DFT results

Within DFT (r2SCAN), ScPd6Zn (P4/mmm, no. 123) is found to have a first-neighbor distance r(Pd–Pd) of 2.72 Å, a nearest-neighbour Pd–Zn distance of 2.75 Å and a nearest-neighbour Sc–Pd distance of 2.77 Å.
YCrMoO6 (P-31c, no. 163) was studied in r2SCAN+U, where its Vzz(Mo) equals 3.20 ×10²¹ V/m², its η of the EFG at Mo equals 0.00, its absolute value of eQV_zz/h at the molybdenum nucleus equals 1.70 MHz, its frequency of the uppermost Mo NQR line equals 0.511 MHz, its Vzz(O) equals -1.99 ×10²¹ V/m² and its η of the EFG at O equals 0.86.
Within DFT (r2SCAN), PtRuO4 (P21/c, no. 14) is found to have a volume per atom of 10.7 A^3/atom.
Within r2SCAN+U+rVV10, C12H20CoN2O12 (P-1) is found to have a bulk-to-shear modulus ratio of 3.16, a longitudinal wave velocity of 4.30 km s⁻¹, a shear wave velocity of 2.03 km s⁻¹, an average speed of sound of 2.29 km s⁻¹, a θD of 332 K and a glass limit of κ_lat of 1.1 W m⁻¹ K⁻¹.
K2VBr4 (Cmmm, no. 65) was studied in hybrid DFT (HSE06), where its calculated direct band gap equals 3.92 eV.
K2TlVO4 (Pmmn, no. 59) was studied in DFT (r2SCAN), where its K 3p electron count per atom (filled states) equals 6.0, its occupied K 3p band center relative to the valence band maximum equals -11.96 eV, its Tl 6s electron count per atom (filled states) equals 1.7, its occupied Tl 6s band center relative to the valence band maximum equals -3.01 eV, its Tl 6p electron count per atom (filled states) equals 0.7 and its occupied Tl 6p band center relative to the valence band maximum equals -2.10 eV.
AgAsOS (P21, no. 4) was studied in r2SCAN shifted to the HSE06 gap, where its optical absorption edge at 1 μm⁻¹ (direct transitions only) equals 2.85 eV, its calculated absorption edge offset above Eg equals 0.04 eV, its optical absorption edge at 10 μm⁻¹ (direct transitions only) equals 3.51 eV, its α_direct at λ = 589 nm equals 0.00 per μm and its ideal solar cell efficiency for a 0.5 μm thick absorber with direct absorption only equals 6.2 %.
Ag2CrO4 (Fd-3m, no. 227) was studied in DFT (r2SCAN), where its me* (DOS) equals 5.1 mₑ, its NC (300 K) equals 2.9e+20 per cm³, its energy separation to the next conduction band equals 0.00 eV, its effective mass of a hole (m*h) equals 1.8 mₑ, its density of states effective mass of holes equals 3.9 mₑ and its effective density of states for holes at room temperature equals 1.9e+20 per cm³.
Within DFT (r2SCAN), GaW4S8 (F-43m) is found to have an absorption cross section per unit volume of a small sphere in water from 400 to 700 nm of 5.3 μm²/μm³ and an absorption cross section per unit volume of a small sphere in water from 700 to 1350 nm of 0.84 μm²/μm³.
TiCo4Pt (F-43m, no. 216) was studied in DFT (r2SCAN), where its D(EF) with spin-orbit interaction equals 1.09 per eV per atom and its cohesive energy per atom with spin-orbit coupling (SOC) equals 5.00 eV atom⁻¹.
K3NaNp2S6 (C2/m, no. 12) was studied in r2SCAN+rVV10, where its K 3p electron count per atom (filled states) equals 6.0, its occupied K 3p band center relative to the valence band maximum equals -13.17 eV, its Np 6d electron count per atom (filled states) equals 2.3, its Np 5f electron count per atom (filled states) equals 3.9, its occupied Np 5f band center relative to the valence band maximum equals -0.69 eV and its S 3p electron count per atom (filled states) equals 4.8.
Cs2SmYS4 (P2/m, no. 10) was studied in hybrid DFT (HSE06) (remark: 4f levels left out), where its calculated bandgap equals 3.01 eV.
AgSb2Te4 (R-3m, no. 166) was studied in r2SCAN+rVV10, where its G-modulus equals 15.5 GPa, its elastic modulus equals 40.9 GPa, its transverse contraction ratio equals 0.32, its mass per unit volume equals 6.84 g/cm³, its bulk modulus (K) equals 35.4 GPa and its AU equals 0.80.
Within DFT (r2SCAN), LaSc2Cu6 (P6/mmm) is found to have a ħω_p of 4.55 eV, an RMS Fermi velocity of 4.36 ×10⁵ m/s, a bulk resistivity × electron mean free path of 11.1 ×10⁻¹⁶ Ω m², a plasma frequency along the direction where it is lowest of 4.18 eV, a largest principal plasma frequency of 4.72 eV and a resistivity × MFP along the best axis of 11.0 ×10⁻¹⁶ Ω m².
Within r2SCAN+U+rVV10, C2H12Fe2N2O10P2 (P21/c, no. 14) is found to have an antiferromagnetic-to-paramagnetic transition temperature of 23 K, a TMF of 59 K, a Curie–Weiss temperature of -64 K, an energy span of the magnon dispersion of 6.1 meV and a highest magnon speed of 2.7 km s⁻¹.
Within DFT (r2SCAN), LaNiSb (I41md, no. 109) is found to have a Sb 5s electron count per atom (filled states) of 1.5, an occupied Sb 5s band centre relative to EF of -9.71 eV, a Sb 5p electron count per atom (filled states) of 3.7 and an occupied Sb 5p band centre relative to EF of -3.03 eV.
Ni3Cr2Sb(PO4)6 (R3) was studied in r2SCAN+U, where its nearest-neighbour P–O distance equals 1.48 Å, its nearest-neighbour Sb–O distance equals 1.92 Å, its nearest-neighbour Ni–O distance equals 1.94 Å and its nearest-neighbour Cr–O distance equals 1.99 Å.
Within DFT (r2SCAN), YIr3B2 (P6/mmm, no. 191) is found to have a mean atoms-in-molecules (AIM) basin volume for Y of 13.6 Å³, a mean atoms-in-molecules (AIM) basin volume for Ir of 17.5 Å³ and a mean atoms-in-molecules (AIM) basin volume for B of 7.0 Å³.
InGe2NbO8 (I-4m2, no. 119) was studied in DFT (r2SCAN), where its In 5s electron count per atom (filled states) equals 0.5, its occupied In 5s band center relative to the valence band maximum equals -4.90 eV, its In 5p electron count per atom (filled states) equals 0.7, its occupied In 5p band center relative to the valence band maximum equals -3.28 eV, its Ge 4s electron count per atom (filled states) equals 0.5 and its occupied Ge 4s band center relative to the valence band maximum equals -6.87 eV.
Within DFT (r2SCAN), CsCaVS4 (P21/m, no. 11) is found to have a non-SOC r2SCAN band gap of 1.64 eV.
SrCa2 (P4/nmm) was studied in DFT (r2SCAN), where its reflectance at 450 nm equals 65 %, its reflectance at 550 nm equals 76 %, its reflectance at 633 nm equals 73 % and its reflectance at 650 nm equals 73 %.
Mg3AlSb3 (Pnma, no. 62) was studied in DFT (r2SCAN), where its energy above the convex hull equals 104 meV per atom, its E_coh equals 2.68 eV atom⁻¹, its mass per unit volume equals 4.42 g/cm³ and its formation energy per atom including spin-orbit coupling equals -0.342 eV atom⁻¹.
Within r2SCAN+rVV10, NaTl2AsCl6 (R-3) is found to have a m* of holes parallel to the (001) plane of 8.0 mₑ and a c-axis hole mass mh,c of 2.1 mₑ.
Within DFT (r2SCAN), Ti6Pd5Sb (Cmmm, no. 65) is found to have a mean atoms-in-molecules (AIM) basin volume for Ti of 11.2 Å³, a mean atoms-in-molecules (AIM) basin volume for Pd of 20.5 Å³ and a mean atoms-in-molecules (AIM) basin volume for Sb of 23.6 Å³.